First-principles data

## NiCl$_{2}$(10$\bar{1}$4) slab, ligand transfer Cl* + H(Me2amd) → Me2amd* + HCl (Me2amd = N,N'-dimethylacetamidinate), which hands Me2amd to a top Ni atom (originally bonded to 5 Cl), surface area of 1.44 nm² per cell
r2SCAN+rVV10 results
length of the newly formed N-Ni bond in the product: 2.03 angstrom